Computed values

formula; functional; work of separation [J/m²]; shortest distance across the interface [Å]; interface dipole (ID) [eV]
InP(111)B covered by Bi2Te2S(0001); r2SCAN+rVV10; 0.294; 3.60; -0.429